First-principles data

Calculations on orthorhombic WMoO6 in Pmma (Pmma ordering, 33% unlike pairs) with SCAN (remark: doubtful: it includes the strain energy of another functional's geometry) yield a total energy with respect to the Pmma configuration with 67% unlike-atom pairs of -0.386 meV/atom.